crystal	symmetry	system	functional	remark	substitution energy [eV]
Ba3ZrTi2O9	Amm2	H substituting for O (next to 1 Ti), 1 in 18	DFT (PBEsol)	-	4.36
A15 V$_{3}$Pt	-	Pd substitutional on vanadium, 1/24 substitution	r2SCAN meta-GGA	-	0.34
orthorhombic W$_{2}$TiMoS$_{8}$	Pmm2, #25	As substitutional on S (next to 2 Mo and 1 W), 1/32 substitution	r2SCAN+D3(BJ)	-	2.10
rhombohedral ordered Hf$_{0.6}$Zr$_{0.2}$Ti$_{0.2}$N	R3m, #160	Se substitutional on N (site 2 of 5), 1/20 substitution	r2SCAN+rVV10+SOC	doubtful: it includes the strain energy of another functional's geometry	5.29
NaLaHf2O6	Imm2	Nb substituting for Hf, 1 in 8	r2SCAN+D3(BJ)-ATM	doubtful: it includes the strain energy of another functional's geometry	3.22
Ti3Sn	Pm-3m	As substituting for Sn, 1 in 8	PET-MAD-S 1.6 (machine-learned potential)	-	-0.90
tetragonal YAuBi$_{2}$	P4/mmm, #123	In substitutional on Bi, 1/16 substitution	MACE-MPA-0 (machine-learned potential)	-	-0.08
tetragonal RuAl$_{2}$	I4/mmm, #139	As substitutional on Ru, 1/9 substitution	MACE-MPA-0+D3(BJ) (machine-learned potential)	doubtful	3.77
tetragonal PdNi$_{4}$AlP	P4/mmm, #123	Ga substitutional on Al, 1/4 substitution	rMS-RPBEl	doubtful: it includes the strain energy of another functional's geometry	0.67
monoclinic Hf$_{3}$Ta$_{4}$C$_{7}$	Cm, #8	N substitutional on C (site 6 of 7), 1/21 substitution	PET-OMat-S (machine-learned potential)	-	-1.38
PbSn4Te5	C2/m	Sb substituting for Sn (site 2 of 2), 1 in 12	rev-vdW-DF2	doubtful: it includes the strain energy of another functional's geometry	1.05
orthorhombic CdZn$_{2}$Te$_{3}$	C222$_{1}$, #20	Hg substitutional on Zn (site 2 of 2), 1/8 substitution	r2SCAN+D3(BJ)	-	0.73